{"compound": "silicon", "system": "nearest-neighbor Si_i–Ge_Si pair, charge +2, C2v symmetry", "method": "PBEsol at r2SCAN's lattice", "mean separation of the defect's silicon atom from 4 neighbouring silicon atoms in a cell of 64 lattice sites sampled at one k-point [Å]": 2.469}
{"compound": "4H-silicon carbide", "system": "Si_C, 4H polytype, charge 0, C3v symmetry", "method": "HSE06 at r2SCAN's lattice", "average distance between the defect Si atom and 4 neighboring Si atoms [Å]": 2.148}